Calculated properties

BGaP2 (P-4m2); PBEsol; heat of formation -0.21 eV per atom